Simulation summary

H interstitial in amorphous In-Ga-Zn-O (In:Ga:Zn = 1:3:2) (average over sites) was studied in r²SCAN (remark: a learned potential made the glass; not checked against measurements; the RPA puts such levels lower in energy; some of its traps are shallow in r2SCAN, and may ionise in a larger cell), where its transition level ε(+1/-1) measured down from the CBM equals -0.62 eV and its trap depth below E_C of the (+1/-1) level, after any downhill migration hop in each charge state equals -0.63 eV.
Within HSE06, an interstitial O2 molecule in amorphous InGaZnO4 (at a site beside a void where it rests at charge 0 as a triplet O2 molecule, with O bonded to no metal, and O bonded to no metal) (remark: a learned potential made the glass; not checked against measurements, and a related check on crystals missed; one site in one model; includes a lasting rearrangement of the glass) is found to have a transition level ε(0/-2) measured down from the CBM of 0.38 eV, a transition level ε(0/-1) measured down from the CBM of 0.37 eV and a transition level ε(-1/-2) measured down from the CBM of 0.39 eV.